Crystal  Space group  Functional  ΔEf [eV per atom]
GaZn2CuTe4  I-42m, No. 121  r2SCAN+rVV10  -0.4
SnPtZr  F-43m, No. 216  r2SCAN  -1.2
NiIr2Sn3  Cmmm  r2SCAN  -0.2
InGeO3  P-31m, No. 162  r2SCAN  -1.7
Ru4Ti3Ge  Im-3m, No. 229  r2SCAN  -0.8
Ba2P  R-3m, No. 166  r2SCAN+rVV10  -1.0
iridium monoboride  P-6m2, No. 187  r2SCAN  -0.2
ReCaO4  P2_1/c, No. 14  r2SCAN  -2.3
Sb2OSe2  C2/m, No. 12  r2SCAN+D4  -0.7
Ca2InOHS3  R-3m, No. 166  HSE06+D3  -1.7
CsRbBa3PtHfTa2O13  Cmcm  r2SCAN+rVV10  -2.9
InPtZr  F-43m, No. 216  r2SCAN  -0.9
Co2GdAsN  Cmcm, No. 63  r2SCAN  -0.8
Mg29O28  P4/mmm  r2SCAN  -2.8
Cd2PmF7  I4/m, No. 87  r2SCAN+rVV10  -3.3
Nd2Ge3O9  P-1, No. 2  r2SCAN  -2.6
Ag2HgSnTe4  I-42m  r2SCAN+rVV10  -0.1
SnZrGe  Cmcm, No. 63  r2SCAN  -0.5
VCu2I5  Cm, No. 8  revTPSS  -0.2
Mo2V2O11  P2_1/m, No. 11  r2SCAN  -2.2
SbB3O6  P2_13, No. 198  r2SCAN  -2.2
Bi3GeVMoO12  Fdd2, No. 43  r2SCAN  -1.8
MoTa2As  P4/nmm, No. 129  r2SCAN+rVV10  -0.3
WIrCrO6  P4_2nm, No. 102  r2SCAN+U  -1.8
Cu3Hf4Sb  I4/mmm, No. 139  r2SCAN  -0.2
HfCaN2  Fd-3m, No. 227  r2SCAN  -1.8
Au3Co2Ta3  P4/mmm, No. 123  r2SCAN  -0.1
Nb8BaO14  Pbam, No. 55  r2SCAN  -2.8
Ag15Ge2P15N32  P2, No. 3  r2SCANh  -0.2
VLi4Na2SbS8  P-4m2, No. 115  r2SCAN+rVV10  -1.0
Na2CaMn2V2SiO12  I41/acd  r2SCAN  -2.6
AlTbSi2  P-3m1, No. 164  r2SCAN  -0.5